Computed values

Task: estimate the r2SCAN+rVV10 result for Pbcn Mo2C(111) on Pnma Sr3SiO(010).
Answer: shortest interatomic distance across the interface 2.08 Å and interface dipole potential 1.89 eV

Task: estimate the HSE06 result for interstitial F at the C49-TiSi2(021)/Si(110) interface (1.19 × 10¹⁴ atoms per square centimeter) (remark: another sort of site lies lower; the contact is strongly strained; an idealized interface; the same calculation in r2SCAN failed its lab check).
Answer: energy of an interstitial in bulk Si relative to the main interface site 2.36 eV, energy difference, interfacial interstitial minus principal interface site 0.00 eV and relative energy of the interstitial in the interior of C49-TiSi2, with the main interface site as zero 3.72 eV